{"compound": "RhSi", "space_group": "Pnma, no. 62", "system": "Siᵢ", "method": "DFT (r2SCAN)", "remark": "not checked against measurements", "activation volume of migration along the b axis [Å3]": 1.3, "harmonic transition state theory (hTST) attempt frequency for jumps along b [THz]": 1.7, "magnitude of the imaginary frequency at the saddle point along b [THz]": 4.2}
{"compound": "Ba-substituted perovskite SrTiO₃ (3 Ba on Sr sites per 4 formula units)", "system": "lowest arrangement found, (001) film clamped to the lattice of LaNiO3, space group P4mm", "method": "r2SCAN+rVV10", "remark": "not checked against measurements; for one orientation of the dopants", "effective co-ordination number of strontium": 10.2, "maximum displacement d_max of Sr from its ideal site [Å]": 0.32, "⟨Ti–X⟩ bond length [Å]": 1.894, "shortest Ti bond length [Å]": 1.799, "effective co-ordination number of titanium": 4.9, "maximum displacement d_max of Ti from its ideal site [Å]": 0.35}
{"compound": "bare Cu(111)", "system": "reaction [C6H13S]* + Ru(tmm)(CO)3 → [C6H13S]Ru(tmm)(CO)2* + CO (Ru(tmm)(CO)3 = tricarbonyl(trimethylenemethane)ruthenium) at a full inhibitor layer of hexanethiol (bound by HexSH → C6H13S* + ½ H2; 6.1 per nm²), less one molecule per cell,, 1.48 nm² cell, gas at 10 Pa", "method": "transition-state theory on rev-vdW-DF2//r2SCAN+rVV10", "remark": "not checked against measurements; a structure isn't fully relaxed; from a constrained structure, not a true saddle; with estimated vibrations", "Arrhenius activation energy of the surface reaction starting from the adsorbed state at 250 °C [eV]": 3.52, "log10 k_fwd (k_fwd in s⁻¹, adsorbed reactant) at 250 °C": -20.9, "log10 of the fraction of impinging molecules that react at 250 °C": -34.8}
{"compound": "InGaZnO₄", "space_group": "P2/m, no. 10", "system": "Feᵢ, cation-ordered cell, lowest-energy image of the migration path", "method": "DFT-PBEsol", "remark": "a rival form or path lies close; the supercell may bias an open shell's anisotropy; not checked against measurements", "P_min (q = +2, EF at VBM), lowest principal value of the elastic dipole tensor Pij (P > 0 for expansion) [eV]": 11.0, "middle eigenvalue of the elastic dipole tensor, charge state +2, EF at the valence band maximum (positive for lattice expansion) [eV]": 14.6, "highest elastic dipole principal value for the defect with charge +2, Fermi level at the top of the valence band (expansion positive) [eV]": 32.6}
{"compound": "Ru(0001)/a-SiO₂/Ru(0001) MIM structure with 1.1 added oxygen atoms per nm²", "system": "O atom (bonded to 2 Si at 1.66 to 1.67 Å and 1 Ru at 2.44 Å; 2.5 Å into the amorphous SiO2 from the electrode's outer plane) in a stack", "method": "DFT (r2SCAN)", "remark": "one small model of the interface", "q_Bader(O) in the ground state [e]": -1.66, "electron accumulation on the atom upon its core ionization, counted over bands within approx. 1 eV of the Fermi level": 0.00}
{"compound": "bare (0001) face of ruthenium", "system": "reaction SiMe2(NMe2)2 → C6H17N2Si* + H* (by C-H scission; SiMe2(NMe2)2 = bis(dimethylamino)dimethylsilane), 1.01 nm² slab cell, gas phase at 10 Pa", "method": "transition-state theory on optB88-vdW//r2SCAN+rVV10", "remark": "r2SCAN+rVV10 missed its lab check on sticking probabilities; assumes that the H is carried off", "log10(r_net / s⁻¹) per site at 150 °C, competing reactions neglected": 4.3, "log10(r_net / s⁻¹) per site at 250 °C, competing reactions neglected": 4.3, "log10(r_net / s⁻¹) per site at 350 °C, competing reactions neglected": 4.2, "log10(r_net / s⁻¹) per site at 450 °C, competing reactions neglected": 4.2}
{"compound": "C dangling bond back-bonded to three Si atoms near the interface of SiO₂ on the polar (0001) and (000-1) faces of 4H-SiC", "system": "0.8 Å into the 4H-SiC from interface 2, the C face, (000-1), of 4H-SiC against SiO2, total charge 0, reaction: C-H + H2O → C-OH + H2", "method": "r2SCAN+rVV10", "remark": "one path at one site in one model; not checked against measurements", "ETS − EIS [eV]": 4.06, "reverse activation energy [eV]": 1.80, "reaction energy ΔEr (EFS − EIS) [eV]": 2.26}
{"compound": "vacant O site near the interface of orthorhombic-phase Hf₀.₅Zr₀.₅O₂(100) on amorphous SiO₂", "system": "5.0 Å into the amorphous SiO2 from interface 1, total charge 0, reaction: Si-Si + H2O → Si-OH + H-Si", "method": "DFT (r2SCAN)", "remark": "one path at one site in one model; may include a change elsewhere in the stack; the products have a lower arrangement; the start differs between HSE06 and r2SCAN; only H's modes are counted, with one too many at the saddle; not checked against measurements", "change in forward barrier height due to zero-point energy, for hydrogen [eV]": -0.066, "ZPE correction to the forward barrier (D) [eV]": -0.047, "ΔZPE of the reverse barrier with hydrogen [eV]": 0.002, "zero-point correction to the reverse barrier with deuterium [eV]": 0.001, "ΔZPE of reaction for H [eV]": -0.068, "reaction-energy shift from zero-point motion for ²H [eV]": -0.048}
{"compound": "pyrrole adsorbed on fluorinated α-Al2O3(0001), with 15.3 bridging F per nm²", "system": "non-dissociative adsorption, θ = 0.73 nm⁻²", "method": "HSE06-D3//r2SCAN+rVV10", "remark": "not checked against measurements", "E_slab+ads − E_slab − E_ads,free [eV]": -0.39}
{"compound": "SiBr₂ on tetragonal WSi₂(112) with Si termination", "method": "rev-vdW-DF2", "change in zero-point vibrational energy (ZPVE) upon adsorption [eV]": 0.04, "Bader net charge Q_ads [e]": -0.12, "work function change upon adsorption at one adsorbate per 1.24 nm² [eV]": 0.27, "highest-frequency harmonic mode of the adsorbate [cm^-1]": 438}
{"compound": "ZrO2", "space_group": "P42/nmc", "system": "Cl on O's site", "method": "hybrid DFT (HSE06)", "shortest Cl–Zr bond length, q = +1 [Å]": 2.43, "Cl off-site displacement, q = +1 [Å]": 0.05, "shortest Cl–Zr bond length, q = -1 [Å]": 2.40, "Cl off-site displacement, q = -1 [Å]": 0.31}
{"compound": "bare Co(0001)", "system": "Mo atom (in Cl2MoO; bonded to O and 2 Cl, and to 2 Co of the surface) of the adsorbed product of the step MoO2Cl2 → MoOCl2* + O*, coverage 1.19 per nm²", "method": "r2SCAN ΔSCF on r2SCAN+rVV10 geometries", "remark": "not checked against measurements; the product may have lower forms; about the mean of a spin-split line; less sure for a transition metal in a compound", "Mo 3d5/2 core-level shift (CLS) referenced to Mo with 2 O and 2 Cl neighbors in the free MoO₂Cl₂ molecule, with the adsorbate-free substrate's work function added [eV]": -5.72, "initial-state term of the Mo 3d5/2 BE shift against Mo with bonds to 2 O and 2 Cl in MoO₂Cl₂ vapour, after addition of the work function of the surface without the adsorbate [eV]": -1.49, "final-state (screening) part of the Mo 3d5/2 shift (relative to Mo bonded to 2 O and 2 Cl in gaseous MoO2Cl2, after adding the adsorbate-free surface's work function) [eV]": -4.23}
{"compound": "yttrium- and tungsten-doped TiO₂ anatase (2 Y and 1 W in place of titanium in 8 formula units)", "system": "lowest in energy of the arrangements tried, cell shape and volume relaxed, space group P1", "method": "DFT (LDA)", "remark": "not checked against measurements; the anatase cell is partly reconstructed", "calculated Eg [eV]": 2.37}
{"compound": "trimethylsilylated α-cristobalite SiO₂(101) (2.4 OSiMe3/nm², 2.4 OH/nm²)", "system": "reacted HCOOH (turned into C2H5O2 (with CH3 from the slab, on Si)), at a coverage of 0.61/nm²", "method": "r2SCAN on r2SCAN+rVV10 geometries", "remark": "one of several forms of this termination; other products may be lower", "adsorption-induced vacuum level shift ΔE_vac (relative to the surface without adsorbate) [eV]": 0.06}
{"compound": "Si₀.₅Ge₀.₅(100)-(2×1) with one H per dimer atom", "system": "etch step (*Si)2(*SiH)GeF + HF(g) + H2O(g) → (*Si)(*SiH)GeF2 + *SiH + H2O(g) (HF breaking the Ge-Si back bond, with H2O as the proton's relay), 1.22 nm² cell, Ge site starting with one 1.76 Å bond to F and 2.40, 2.41 and 2.45 Å bonds to Si", "method": "transition-state theory on ωB97M-V//r2SCAN+rVV10", "remark": "r2SCAN+rVV10 missed its lab check on barriers; one random arrangement of the alloy; other bonds change too", "lg(k/s⁻¹) at 25 °C, reactant already adsorbed": -21.5, "lg(k/s⁻¹) at 250 °C, reactant already adsorbed": -7.3, "lg(k/s⁻¹) at 600 °C, reactant already adsorbed": 0.3}
{"compound": "Ge", "space_group": "Fd-3m, no. 227", "system": "substitutional C on the Ge site at the 30° Shockley partial dislocation, Burgers vector 1/6⟨112⟩, line along ⟨110⟩, glide plane (111), core structure: glide set, with its core atoms paired along the line, one defect per 16.1 Å of line", "method": "dielectric-dependent r2SCAN hybrid on r2SCAN geometries", "remark": "the same calculation in r2SCAN missed its lab check in Si; an electronic state is unsure", "defect–dislocation binding energy for q = 0, positive for attraction [eV]": 0.58}
{"compound": "Pt", "space_group": "Fm-3m, no. 225", "system": "free-standing (111) slab, 4.98 nm thick,, 22 monolayers", "method": "r2SCAN on rescaled PBEsol geometries", "remark": "this method missed its lab check on elements' work functions", "electron work function [eV]": 5.78}
{"compound": "acetic acid adsorbed on bare β-Ga2O3(010)", "system": "coverage 0.73 per nm², intact", "method": "RPBE-D3//r2SCAN+rVV10", "remark": "the surface is metastable, as it has a lower form; at best metastable, as a reacted form is lower in r2SCAN+rVV10; a bond of the surface opens", "E_slab+ads − E_slab − E_ads,free [eV]": -1.49}
{"compound": "gas-phase dissociative ionization e⁻ + SbHMe → SbMe + H⁺ + 2 e⁻", "method": "r2SCAN-D4//ωB97X-D3(BJ)", "remark": "not checked against measurements", "thermochemical threshold at 0 K [eV]": 16.20}
{"compound": "BN", "space_group": "F-43m", "system": "C on B's site, charge -1, C relaxed off the site", "method": "DFT-PBEsol", "C–N distance (4th nearest N among the neighbors of C and of its original site) [Å]": 2.33, "k_stretch(C–N) for the 4th closest N to C among those adjacent to it or to its initial site [eV/Å²]": 1.0}
{"compound": "Zr₉Pt₁₁", "space_group": "I4/m, no. 87", "system": "r2SCAN lattice parameters and atomic positions", "method": "r2SCAN + SOC + Boltzmann transport with a constant mean free path", "remark": "the same calculation in r2SCAN missed its lab check; the mean Hall coefficient's sign depends on the scattering that is assumed", "ordinary RH at 295 K (H ∥ a, low-field limit, negative if electron-like) [×10⁻¹⁰ m³/C]": -1.03, "ordinary part of the weak-field Hall coefficient at 295 K for H//c (RH < 0 if electron-like) [×10⁻¹⁰ m³/C]": -1.95, "ordinary Hall effect (OHE) coefficient averaged over orientations at 295 K (weak field, negative for electrons) [×10⁻¹⁰ m³/C]": -1.34}
{"compound": "parallel WS₂ bilayer at 50% of the in-plane displacement from AbA BcB to AbA CaC", "system": "atomic planes listed from the bottom, A/B/C for anions and a/b/c for cations", "method": "RPA@PBEsol on r2SCAN+rVV10 geometries", "remark": "not checked against measurements; sensitive to the layer spacing, which this method didn't relax", "ΔE_tot w.r.t. AbA BcB stacking [meV per unit cell]": 12.81}
{"compound": "thermal ALD of Ir on Ir(211) using Ir(CH₂CHCH₂)₃ and HCOOH", "system": "doses: 10 Pa for 2 s then 100 Pa for 10 s, with 5 s purges", "method": "a mean-field microkinetic model on optB88-vdW//rev-vdW-DF2 (worse than guessing on published processes)", "remark": "this model missed its lab check; every site acts as a step edge in the model; the precursor already loosens a ligand as it lands; the model has no sink for the precursor's carbon, so any that stays limits growth; self-limited growth, with solid C favoured; growth that counts as self-limited may still rise with the dose", "net Ir growth per cycle at 100 °C [atoms/nm²]": 12}
{"compound": "a single Ag adatom on Ag(111) under 1.5% of biaxial compression", "method": "DFT-PBEsol", "remark": "the same calculation in r2SCAN+rVV10 missed its lab check on metal adatoms", "Ead, free-atom reference (negative for exothermic adsorption) [eV]": -2.299}
{"compound": "hydrogen interstitial defect in a-Ga-Zn-O, Ga/Zn = 1/1", "system": "N = 162 atoms, sample 3", "method": "HSE06 (relaxed in HSE06) + transition-state theory with r2SCAN prefactors", "remark": "a learned potential made the glass; the activation energy is too high, to judge by measurements; the highest saddle's energy is only estimated", "effective activation energy of defect diffusion, charge state +1, 100 to 400 °C [eV]": 1.32, "log10 of the diffusion prefactor in cm²/s (charge +1, 100 to 400 °C)": -0.4}
{"compound": "uncovered (111) face of CoSi₂ with a terminal silicon–cobalt–silicon trilayer", "system": "C atom (bonded to 3 H and N; one of 4 alike) of intact adsorbed Zr(NEtMe)4, at a coverage of 0.91/nm²", "method": "r2SCAN+rVV10", "minimum C–H bond length [Å]": 1.09, "max. C-H bond distance [Å]": 1.10, "C–N bond length [Å]": 1.48, "height along the surface normal, measured from the adsorbate-free slab's topmost heavy atom [Å]": 2.5}
{"compound": "RuSi", "space_group": "Pm-3m, no. 221", "system": "freestanding NW (wire axis ∥ [111], D = 0.43 nm), 6 atoms/cell, cell formula Ru₃Si₃", "method": "DFT (r2SCAN)", "remark": "magnetic here, unlike the bulk, perhaps spuriously", "electronic density of states at the Fermi energy, N(EF) [states/(eV atom)]": 0.568}
{"compound": "Co(CH₂CHCH)(CO)₃/CoSi(100) adsorption system (Co/Si-terminated, precovered with 14.1 Si atoms nm⁻²)", "system": "in-plane cell area 1.56 nm²", "method": "rev-vdW-DF2", "remark": "the surface itself rearranges; an adsorbed state may be short-lived", "shortest Co-Si distance (adsorbate Co, surface Si) [Å]": 2.29, "shortest C-Si distance (adsorbate C, surface Si) [Å]": 1.88, "shortest O-Si distance (adsorbate O, surface Si) [Å]": 1.67, "d_max(Co-C) within the adsorbate [Å]": 2.30, "maximum C-C bond length within the adsorbate [Å]": 1.49, "d_max(C-O) within the adsorbate [Å]": 1.43}
{"compound": "single interstitial Ir atom in a-Si₃N₄", "system": "charge -1, Fermi level at the gap centre, ⟨lowest-energy site⟩ averaged over the simulation cells", "method": "HSE06 on r2SCAN geometries", "remark": "not checked against measurements; a learned potential made the glass; the guest binds to a flaw of the glass in some cells; the glass settled further in some cells", "solution energy relative to a free Ir atom [eV]": -4.75}
{"compound": "gaseous AlCl(OiPr)⁻", "system": "singlet, anion of: chloro(isopropoxo)aluminium", "method": "ωB97X-D3(BJ)", "net Hirshfeld charge on the Al atom [e]": -0.12, "net Hirshfeld charge on the Cl atom [e]": -0.43, "Hirshfeld charge q(OiPr) [e]": -0.45}
{"compound": "Hf₀.₅Zr₀.₅O₂ in the polar orthorhombic Pca2_1 structure with Y replacing 6.25% and Gd replacing 6.25% of the cations, charge-balanced by vacancies on 3.12% of the O sites", "system": "zero stress, single Hf₁₄Zr₁₄Y₂Gd₂O₆₂ SQS, single domain, axis 1 ∥ long axis, axis 3 ∥ P (fluorite reference)", "method": "DFT (r2SCAN)", "remark": "not checked against measurements", "piezoelectric coefficient e33 [C/m2]": -0.65, "piezoelectric coefficient e31 [C/m2]": -0.44, "piezoelectric coefficient e32 [C/m2]": -1.15, "piezoelectric coefficient e15 [C/m2]": 0.11, "piezoelectric coefficient e24 [C/m2]": 0.69}
{"compound": "beta-Si₃N₄", "space_group": "P6₃/m, no. 176", "system": "Nᵢ, total spin moment of 0 μB in the +1 charge state and 1 μB in the 0 charge state", "method": "DFT (r2SCAN)", "remark": "such barriers missed their lab check, and real ones can be far lower", "classical hole trapping barrier from configuration-coordinate potential energy curves, defect charge 0 before capture [eV]": 0.03, "Marcus-theory energy barrier to hole capture, initial charge 0 [eV]": 0.03}